Simulation summary

## YSc7O12 (C2/c)
HSE results
calculated smallest direct gap: 5.77 eV
D_calc: 4.05 g/cc
E_hull (compound itself excluded from the hull): 15 meV/atom

## Sr3MgZnAs2Se2 (R3m)
HSE results
calculated smallest direct gap: 1.81 eV
calculated band-gap energy (incl. SOC): 1.71 eV

## GaAlGe2TeSe (R3m)
HSE results
calculated smallest direct gap: 1.29 eV
calculated band-gap energy (incl. SOC): 1.20 eV

## Cr2Ge3O12 (P21/c)
HSE results
calculated smallest direct gap: 1.93 eV
calculated band-gap energy (incl. SOC): 1.58 eV